DFT results

Compound & Space group & System & Functional & Remark & Result & observed \\
\hline
CaNiP2O7 & P-1 & temperature: 300 & PBEsol & without scattering by spins & κL in the highest-conductivity direction (BTE, PBEsol, 300 K) 2.37 W m-1 K-1; κl,avg (300 K, isotopically pure, BTE, PBEsol) 2.01 W m-1 K-1; a-axis lattice thermal conductivity at 300 K (BTE, PBEsol) 1.93 W m-1 K-1; lattice thermal conductivity along the b axis at 300 K from the Boltzmann transport equation with PBEsol 2.35 W m-1 K-1; c-axis lattice thermal conductivity at 300 K (BTE, PBEsol) 1.76 W m-1 K-1 & - \\
Ag2CdGeS4 & Pna21 & temperature: 300 & PBEsol & - & κL in the highest-conductivity direction (BTE, PBEsol, 300 K) 0.77 W m-1 K-1; κl,avg (300 K, isotopically pure, BTE, PBEsol) 0.69 W m-1 K-1; four-phonon scattering fraction for heat-carrying phonons at 300 K (BTE, PBEsol) 23.0 %; thermal-conductivity-weighted median phonon mean free path Λ50 at 300 K (Boltzmann transport, PBEsol) 36.6 nm; a-axis lattice thermal conductivity at 300 K (BTE, PBEsol) 0.60 W m-1 K-1; lattice thermal conductivity along the b axis at 300 K from the Boltzmann transport equation with PBEsol 0.70 W m-1 K-1 & - \\
CuHg2AlS4 (copper mercury aluminum sulfide) & I-4 & temperature: 300 & PBEsol & - & κL in the highest-conductivity direction (BTE, PBEsol, 300 K) 1.30 W m-1 K-1; κl,avg (300 K, isotopically pure, BTE, PBEsol) 1.26 W m-1 K-1; four-phonon scattering fraction for heat-carrying phonons at 300 K (BTE, PBEsol) 34.4 %; thermal-conductivity-weighted median phonon mean free path Λ50 at 300 K (Boltzmann transport, PBEsol) 65.6 nm; a-axis lattice thermal conductivity at 300 K (BTE, PBEsol) 1.30 W m-1 K-1; lattice thermal conductivity along the b axis at 300 K from the Boltzmann transport equation with PBEsol 1.30 W m-1 K-1 & - \\
Ca4Bi2O9 (calcium bismuth oxide) & P-3c1 & temperature: 300, grain: 20 & PBEsol & - & κL in the highest-conductivity direction (BTE, PBEsol, 300 K) 5.69 W m-1 K-1; κl,avg (300 K, isotopically pure, BTE, PBEsol) 5.47 W m-1 K-1; four-phonon scattering fraction for heat-carrying phonons at 300 K (BTE, PBEsol) 3.6 %; thermal-conductivity-weighted median phonon mean free path Λ50 at 300 K (Boltzmann transport, PBEsol) 68.9 nm; a-axis lattice thermal conductivity at 300 K (BTE, PBEsol) 5.69 W m-1 K-1; lattice thermal conductivity along the b axis at 300 K from the Boltzmann transport equation with PBEsol 5.69 W m-1 K-1 & - \\
Ge(TeO3)2 & P21/c & temperature: 300 & PBEsol & - & κL in the highest-conductivity direction (BTE, PBEsol, 300 K) 8.49 W m-1 K-1; κl,avg (300 K, isotopically pure, BTE, PBEsol) 5.30 W m-1 K-1; four-phonon scattering fraction for heat-carrying phonons at 300 K (BTE, PBEsol) 7.0 %; thermal-conductivity-weighted median phonon mean free path Λ50 at 300 K (Boltzmann transport, PBEsol) 40.7 nm; a-axis lattice thermal conductivity at 300 K (BTE, PBEsol) 8.37 W m-1 K-1; lattice thermal conductivity along the b axis at 300 K from the Boltzmann transport equation with PBEsol 3.03 W m-1 K-1 & - \\
CdRh2O4 (cadmium rhodium oxide) & Fd-3m & temperature: 300 & PBEsol & - & κL in the highest-conductivity direction (BTE, PBEsol, 300 K) 22.04 W m-1 K-1; κl,avg (300 K, isotopically pure, BTE, PBEsol) 22.34 W m-1 K-1; four-phonon scattering fraction for heat-carrying phonons at 300 K (BTE, PBEsol) 4.3 %; thermal-conductivity-weighted median phonon mean free path Λ50 at 300 K (Boltzmann transport, PBEsol) 96.4 nm; a-axis lattice thermal conductivity at 300 K (BTE, PBEsol) 22.04 W m-1 K-1; lattice thermal conductivity along the b axis at 300 K from the Boltzmann transport equation with PBEsol 22.04 W m-1 K-1 & - \\
BaAgSeF & P4/nmm & temperature: 300 & PBEsol & - & κL in the highest-conductivity direction (BTE, PBEsol, 300 K) 1.37 W m-1 K-1; κl,avg (300 K, isotopically pure, BTE, PBEsol) 1.18 W m-1 K-1; four-phonon scattering fraction for heat-carrying phonons at 300 K (BTE, PBEsol) 25.9 %; thermal-conductivity-weighted median phonon mean free path Λ50 at 300 K (Boltzmann transport, PBEsol) 9.3 nm; a-axis lattice thermal conductivity at 300 K (BTE, PBEsol) 1.37 W m-1 K-1; lattice thermal conductivity along the b axis at 300 K from the Boltzmann transport equation with PBEsol 1.37 W m-1 K-1 & - \\
rock-salt PbSe & Fm-3m & temperature: 300 & PBEsol & - & κL in the highest-conductivity direction (BTE, PBEsol, 300 K) 1.90 W m-1 K-1; κl,avg (300 K, isotopically pure, BTE, PBEsol) 1.91 W m-1 K-1; four-phonon scattering fraction for heat-carrying phonons at 300 K (BTE, PBEsol) 15.9 %; thermal-conductivity-weighted median phonon mean free path Λ50 at 300 K (Boltzmann transport, PBEsol) 5.3 nm; a-axis lattice thermal conductivity at 300 K (BTE, PBEsol) 1.90 W m-1 K-1; lattice thermal conductivity along the b axis at 300 K from the Boltzmann transport equation with PBEsol 1.90 W m-1 K-1 & thermal conductivity = 1.7 W/(m K) (lattice part, approximate) \\
orthorhombic InS & Pnnm & temperature: 300 & PBEsol & - & κL in the highest-conductivity direction (BTE, PBEsol, 300 K) 6.38 W m-1 K-1; κl,avg (300 K, isotopically pure, BTE, PBEsol) 4.37 W m-1 K-1; four-phonon scattering fraction for heat-carrying phonons at 300 K (BTE, PBEsol) 8.6 %; thermal-conductivity-weighted median phonon mean free path Λ50 at 300 K (Boltzmann transport, PBEsol) 66.5 nm; a-axis lattice thermal conductivity at 300 K (BTE, PBEsol) 2.50 W m-1 K-1; lattice thermal conductivity along the b axis at 300 K from the Boltzmann transport equation with PBEsol 4.19 W m-1 K-1 & - \\
AgZnInTe3 (silver zinc indium telluride) & I-42d & temperature: 300 & PBEsol & - & κL in the highest-conductivity direction (BTE, PBEsol, 300 K) 2.83 W m-1 K-1; κl,avg (300 K, isotopically pure, BTE, PBEsol) 2.70 W m-1 K-1; four-phonon scattering fraction for heat-carrying phonons at 300 K (BTE, PBEsol) 25.6 %; thermal-conductivity-weighted median phonon mean free path Λ50 at 300 K (Boltzmann transport, PBEsol) 132.4 nm; a-axis lattice thermal conductivity at 300 K (BTE, PBEsol) 2.83 W m-1 K-1; lattice thermal conductivity along the b axis at 300 K from the Boltzmann transport equation with PBEsol 2.83 W m-1 K-1 & - \\
chalcopyrite CuAlS2 & I-42d & temperature: 300 & PBEsol & - & κL in the highest-conductivity direction (BTE, PBEsol, 300 K) 8.44 W m-1 K-1; κl,avg (300 K, isotopically pure, BTE, PBEsol) 8.19 W m-1 K-1; four-phonon scattering fraction for heat-carrying phonons at 300 K (BTE, PBEsol) 14.2 %; thermal-conductivity-weighted median phonon mean free path Λ50 at 300 K (Boltzmann transport, PBEsol) 288.2 nm; a-axis lattice thermal conductivity at 300 K (BTE, PBEsol) 8.02 W m-1 K-1; lattice thermal conductivity along the b axis at 300 K from the Boltzmann transport equation with PBEsol 8.02 W m-1 K-1 & - \\
BaIn2Sb4 & Pnma & temperature: 300 & PBEsol & - & κL in the highest-conductivity direction (BTE, PBEsol, 300 K) 1.32 W m-1 K-1; κl,avg (300 K, isotopically pure, BTE, PBEsol) 0.90 W m-1 K-1; four-phonon scattering fraction for heat-carrying phonons at 300 K (BTE, PBEsol) 9.2 %; thermal-conductivity-weighted median phonon mean free path Λ50 at 300 K (Boltzmann transport, PBEsol) 25.7 nm; a-axis lattice thermal conductivity at 300 K (BTE, PBEsol) 0.77 W m-1 K-1; lattice thermal conductivity along the b axis at 300 K from the Boltzmann transport equation with PBEsol 1.32 W m-1 K-1 & thermal conductivity = 1.7 W/(m K) (298 K, total, ingot sample, p-type) \\